Hf2ZrAl (Pmm2) by PBEsol -> density of states within about 0.4 eV of the Fermi level 0.937 states/eV per atom
CuAlTe2 (I-42d) by PBEsol -> volume 26.9 Å³ per atom
MgO₂Zn (010) (No. 12), 6.0 Å thin film by PBEsol -> theoretical band gap 1.05 eV [experimental value: Mg0.5Zn0.5O (alloy): band gap 4.5 eV (film, metastable solid solution)]
PW (No. 187), Cᵢ[0] center, in the tungsten-rich limit, using a cell of 36 atoms by WC (remark: doubtful: it includes the strain energy of another functional's geometry) -> defect formation energy 3.49 eV